Calculated properties

Formula	System	Theory	Ir-C distance in the transition state (breaking bond) [Å]	Magnitude of the transition state's imaginary frequency (rigid slab) [cm-1]	Net Bader charge on the adsorbate in the transition state [e]	Zero-point correction to the forward barrier [eV]
reaction Ir(hfac)(CO)2* → Ir(hfac)(CO)* + CO* on Ir(211) precovered with 7.7 NH per nm²	1.82 nm² cell, hfac: hexafluoroacetylacetonate	rev-vdW-DF2	2.31	28	-0.54	-0.03